DFT results

| Formula | Symmetry | System | Method | Remark | Result | measured |
|---|---|---|---|---|---|---|
| W2Mo2SeTe7 | Pm | - | rev-vdW-DF2 | - | density of states within about 0.4 eV of the Fermi energy 0.323 states/eV per atom | - |
| ThB12 | Fm-3m | +1.2% biaxial strain in the (111) plane | DFT-LDA | - | density of states within about 0.4 eV of the Fermi energy 0.132 states/eV per atom; strain-induced change in total energy 4.566 meV atom⁻¹; ⟨σ∥⟩ (tension positive) 7.313 GPa | - |
| VSnS4 | Imma | - | DFT (PBE) | - | density of states within about 0.4 eV of the Fermi energy 0.501 states/eV per atom; spin polarization near the Fermi level 47.37 %; maximum atom-resolved spin moment 0.860 μ_B | - |
| PtNi3Ge2Si2 | Pm | +1% [010] uniaxial strain | DFT (PBE) | - | density of states within about 0.4 eV of the Fermi energy 0.302 states/eV per atom | - |
| Fe2Co6NiSi3 | I4/mmm | +2% uniaxial deformation along [100], cell otherwise fixed | vdW-DF-cx | - | density of states within about 0.4 eV of the Fermi energy 0.920 states/eV per atom; spin polarization near the Fermi level -45.17 %; maximum atom-resolved spin moment 2.778 μ_B | - |
| Ni9Pt2Mn | P4/mmm | - | DFT (r2SCAN) | - | density of states within about 0.4 eV of the Fermi energy 0.940 states/eV per atom; spin polarization near the Fermi level -63.38 %; maximum atom-resolved spin moment 3.700 μ_B | - |
| Fe2Ga | Cmmm | - | DFT (PBE) | - | density of states within about 0.4 eV of the Fermi energy 0.731 states/eV per atom; maximum atom-resolved spin moment 2.124 μ_B | - |
| Hf3NbS8 | Pm-3m | at 4.5 GPa | DFT (PBEsol) | doubtful: the average over energy may be far from the value at the Fermi level itself, and can even change the other way | density of states within about 0.4 eV of the Fermi energy 0.489 states/eV per atom | - |
| MgCdSn2O4 | P3m1 | constrained to the MgCdZn2O4 lattice | DFT (PBEsol) | doubtful | density of states within about 0.4 eV of the Fermi energy 0.141 states/eV per atom | - |
| WMo2N3 | Cmc21 | (001) in-plane biaxial strain of +0.75% | DFT (r2SCAN) | - | density of states within about 0.4 eV of the Fermi energy 0.450 states/eV per atom; strain-induced change in total energy 2.169 meV atom⁻¹; ⟨σ∥⟩ (tension positive) 4.961 GPa | - |
| TiMoS5 | Pmn21 | - | DFT (PBE) | - | density of states within about 0.4 eV of the Fermi energy 0.435 states/eV per atom | - |
| MoCrB4 | P6/mmm | - | rSCAN | - | density of states within about 0.4 eV of the Fermi energy 0.273 states/eV per atom; maximum atom-resolved spin moment 2.459 μ_B | - |
| inverse trirutile iron tellurate | - | FM state | r2SCAN+rVV10 | - | density of states within about 0.4 eV of the Fermi energy 0.286 states/eV per atom; spin polarization near the Fermi level 30.55 %; maximum atom-resolved spin moment 2.558 μ_B | Fe2TeO6 (tetragonal, P42/mnm): ordered moment 4.2 μB (for Fe, neutron diffraction) |
| Co3NiSi8 | Cmmm | at 4 GPa | SCAN | - | density of states within about 0.4 eV of the Fermi energy 0.256 states/eV per atom | - |
| Ti2Ni | Fd-3m | at 6 GPa | AM05 | doubtful: the average over energy may be far from the value at the Fermi level itself, and can even change the other way | density of states within about 0.4 eV of the Fermi energy 1.442 states/eV per atom | - |
| Mo3ReS6Se2 | Cm | - | GFN1-xTB (tight binding) | - | density of states within about 0.4 eV of the Fermi energy 0.235 states/eV per atom | - |
| Mo3ReS8 | Imm2 | +2% equibiaxial strain in (010), other strain components zero | r2SCAN+D3(BJ) | - | density of states within about 0.4 eV of the Fermi energy 0.311 states/eV per atom; strain-induced change in total energy 8.765 meV atom⁻¹; ⟨σ∥⟩ (tension positive) 3.953 GPa | - |
| Ta4Nb3C7 | R-3m | +2% biaxial strain in the (0001) plane | DFT (PBE) | - | density of states within about 0.4 eV of the Fermi energy 0.348 states/eV per atom; strain-induced change in total energy 16.45 meV atom⁻¹; ⟨σ∥⟩ (tension positive) 11.30 GPa | - |
| C5Si7 | P3m1 | at 3 GPa | GFN1-xTB (tight binding) | - | density of states within about 0.4 eV of the Fermi energy 0.158 states/eV per atom | - |
| Ta5NbC6 | P-6 | - | DFT (PBE) | - | density of states within about 0.4 eV of the Fermi energy 0.509 states/eV per atom | - |
| RuZrMo4N6 | P3m1 | +1% uniaxial strain along [1-100] | PBE+rVV10L | - | density of states within about 0.4 eV of the Fermi energy 0.551 states/eV per atom | - |
| SrPbTa2O6 | Fm-3m | - | DFT (PBE) | - | density of states within about 0.4 eV of the Fermi energy 0.328 states/eV per atom | - |
| CoNi3Si8 | Cmmm | - | DFT (PBE) | - | density of states within about 0.4 eV of the Fermi energy 0.194 states/eV per atom | - |
| ZrMo3S8 | P-6m2 | - | DFT-LDA | - | density of states within about 0.4 eV of the Fermi energy 0.127 states/eV per atom | - |
| Li7Sn2 | Cmmm | +1.5% uniaxial deformation along [010], cell otherwise fixed | LDA+SOC | - | density of states within about 0.4 eV of the Fermi energy 0.168 states/eV per atom | - |
| Nb4S6SeTe | P3m1 | - | r2SCAN+rVV10 | doubtful | density of states within about 0.4 eV of the Fermi energy 0.700 states/eV per atom | - |
| ordered Zr0.25Ti0.75N | Cmmm | +3% uniaxial deformation along [100], cell otherwise fixed | DFT (r2SCAN) | - | density of states within about 0.4 eV of the Fermi energy 0.407 states/eV per atom; strain-induced change in total energy 13.17 meV atom⁻¹; longitudinal stress in uniaxial tension (+) or compression (−) 13.68 GPa | - |
| HfNbTi2O8 | Pm | under +3.6% shear between [100] and [010] | revTPSS | doubtful | density of states within about 0.4 eV of the Fermi energy 0.312 states/eV per atom; spin polarization near the Fermi level 43.54 % | - |
| TlTi5S8 | C2/m | (001) in-plane biaxial strain of +1.2% | optB88-vdW | - | density of states within about 0.4 eV of the Fermi energy 0.666 states/eV per atom | - |
| Ni2ZnO4 | I41/a | - | DFT (PBEsol) | - | density of states within about 0.4 eV of the Fermi energy 0.491 states/eV per atom; spin polarization near the Fermi level 80.96 %; maximum atom-resolved spin moment 0.747 μ_B | - |
| PdSeS | Pca21 | (001) in-plane biaxial strain of +2% | DFT (PBE) | doubtful | density of states within about 0.4 eV of the Fermi energy 0.316 states/eV per atom | - |
| Ta2N2PI | Pc | - | DFT (PBE) | - | density of states within about 0.4 eV of the Fermi energy 0.367 states/eV per atom | - |